Calculated properties

Crystal	Space group	Method	Mean atomic volume [Å³ per atom]
Zn3In20SnO32	P-43m	r2SCAN+rVV10	14